First-principles data

crystal & symmetry & case & method & remark & phonon thermal conductivity at 300 K and a defect density of 1 × 10²¹ cm⁻³ [W/m·K] \\
\hline
3C-SiC & F-43m & Sc on C's site, charge +3, Sc relaxed off the site, like an interstitial beside a vacancy, no free-carrier scattering & HSE06 (partly with r²SCAN force constants) + T-matrix and Boltzmann transport & the same calculation in r2SCAN missed its lab check on dopants that give free carriers; the defect's scattering is probably a little low; rough, as it's largely extrapolated to long waves; from a small supercell, whose images affect the defect strongly; rough, as an atom is too loosely held to be harmonic & 33.6 \\